Computed values

Within r2SCAN+rVV10, KGaSi [P6$_{3}$/mmc, No. 194] is found to have an energy of formation of -0.2 eV per atom.